Calculated properties

Ta at the symmetric Σ9 (114)[1$\bar{1}$0] tilt GB in Cu (fcc), substitutional at Cu site, 3.69 solute atoms/nm²
functional: r2SCAN
remark: a lower structure may exist
shortest Ta-Ta distance: 2.53 Å
shortest Ta-Cu distance: 2.68 Å
Bader charge of the Ta solute: 0.84 e
expansion normal to the boundary, relative to the clean one: 0.19 Å